Simulation summary

Compound; Space group; Case; Method; Result
BiSb3Te6; Cm; holes; HSE06 with spin–orbit coupling; "thermopower at 300 K for a doping level of 1e+18 cm⁻³ 319 μV K⁻¹; thermopower at 300 K for a doping level of 1e+19 cm⁻³ 259 μV K⁻¹; thermopower at 300 K for a doping level of 1e+20 cm⁻³ 110 μV K⁻¹; thermopower at 300 K for a doping level of 1e+21 cm⁻³ 17 μV K⁻¹"
Sr4Ti5Si4O22; C2/m; -; r²SCAN; "F_vib(50 K) 78 meV per atom; F_vib(100 K) 77 meV per atom; F_vib(200 K) 69 meV per atom; F_vib(298 K) 54 meV per atom; F_vib(600 K) -24 meV per atom; F_vib(1000 K) -182 meV per atom"